Computed values

crystal; symmetry; theory; onset of direct absorption at 1 per μm [eV]; calculated onset above band gap [eV]; onset of direct absorption at 10 per μm [eV]; direct absorption at 589 nm [per μm]; efficiency of an ideal solar cell 0.5 μm thick by direct absorption [%]
LiTl2VO4; #36; r2SCAN shifted to the HSE06 gap; 4.41; 0.18; 4.45; 0.00; 0.0